Calculated properties

formula & case & method & remark & ²⁹Si a$_{iso}$ [MHz] & ²⁹Si anisotropic hyperfine parameter b (with A∥ = a + 2b) [MHz] \\
\hline
diamond cubic silicon & Al–O complex (Al$_\text{Si}$–O$_\text{i}$), charge 0, spin 1/2, about Cs symmetry, nucleus: Si with 3 Si at 2.31 to 2.34 Å and 1 Al at 2.55 Å, with the most spin & HSE06 & this charge is never the stable one; probably depends on the cell's size; sensitive to the k-mesh; the isotropic part lacks core polarization & -44.0 & -39.2 \\